DFT results

crystal & space group & case & method & remark & result \\
\hline
amorphous Al$_2$O$_3$ with 7.2×10¹⁴ OH/cm² & - & reaction PH3 → PH2* + H* (with the H going to the surface's O), 1.11 nm² cell & optB88-vdW//r2SCAN+rVV10 & r2SCAN+rVV10 missed its lab check on barriers; one patch of a glass that a learned potential made; other bonds change too; the slab has a lower form & transition-state energy (relative to the separated reactants) 0.88 eV \\
bixbyite In2O3 & Ia-3 & Ca migration by the vacancy mechanism, path: the lowest for long-range travel, on In's site, paired with a vacancy of In, charge -4 & r²SCAN & the pair may not be bound; a rival form or path lies close; not checked against measurements & lowest principal value of the saddle's elastic dipole less the ground state's orientation average (positive if it expands the crystal) -8.1 eV; middle principal value of the saddle's elastic dipole less the ground state's orientation average (positive if it expands the crystal) 2.0 eV; highest principal value of the saddle's elastic dipole less the ground state's orientation average (positive if it expands the crystal) 4.8 eV \\
clean Si(001)-2×1 terminated by a monolayer of Ge & - & reaction Al (second layer) + Ge (top layer) → Al (top layer) + Ge (second layer) (direct exchange between the top two layers; the two bonded atoms swap places directly, with no adatom or vacancy to help), 2.36 nm² cell & transition-state theory on rev-vdW-DF2//r2SCAN+rVV10 & not checked against measurements & log10 of the rate constant of crossing the barrier in s⁻¹ (from an intermediate, 400 °C) 6.9; log10 of the rate constant of crossing the barrier in s⁻¹ (from an intermediate, 600 °C) 8.5; log10 of the rate constant of crossing the barrier in s⁻¹ (from an intermediate, 800 °C) 9.5; log10 of the rate constant of crossing the barrier in s⁻¹ (from an intermediate, 1000 °C) 10.1 \\
CH3CH(CH3)CH3 adsorbed on Al/Ni-terminated NiAl(110) & - & - & r2SCAN+rVV10//rev-vdW-DF2 & the same calculation in rev-vdW-DF2 missed its lab check & adsorption energy (negative if bound) -0.39 eV; formation energy (against CH4(g) and H2(g)) 1.76 eV \\
gas-phase reaction Mn(MeCp)(CO)3 + NH3 → Mn(NH2)(CO)3 + MeCpH & - & - & ωB97M(2)//PBE0-D3(BJ) & not checked against measurements; the saddle lies below the separated products; far from the other functionals; the barrier from the reactants' complex may be much higher & activation enthalpy at 298 K (one step, from separated reactants) 272.0 kJ/mol \\
GaN & - & $\mathrm{V_{Ga}}$-$\mathrm{Ge_{Ga}}$, charge 0, spin 1, about C1 symmetry, nucleus: Ge with 4 N at 1.79 to 1.91 Å, part of the defect, 5.12 Å from the atom with the most spin & DD-PBE0 on HSE06 geometries & - & quadrupole coupling eQVzz/h of ⁷³Ge 37.0 MHz; net spin on the atom (in its Voronoi cell) 0.000 electrons \\
cyclo[C(CH)CCCHCH]* → CHCCHCHCC* on Si-terminated PtSi(011) (b < a < c) & - & - & optB88-vdW//rev-vdW-DF2 & the same calculation in rev-vdW-DF2 missed its lab check & activation barrier from the adsorbed reactant 2.59 eV \\
InF$_3$(01$\bar{1}$2) & - & reaction In* + 3 F* + CH4(g) → In vacancy + InF2(CH3)(g) + HF(g) at a top In atom (originally bonded to 6 F), 1.17 nm² cell & r2SCAN+rVV10 & this method missed its lab check on which materials etch & overall reaction energy per atom removed 5.50 eV \\